Calculated properties

crystal  system  method  remark  electron affinity χ [eV]
HfZrTiSe6  2D slab, +1.5% in-plane biaxial strain  HSE06  -  4.94
ordered SnS1.25Se0.75  2D slab  r2SCAN  doubtful  5.13
Mo3S4Te2  sheet, -1.6% uniaxial strain along a shortest lattice vector  PBE  doubtful  3.34
GeSb2STe3  2D slab  PBE  doubtful  4.05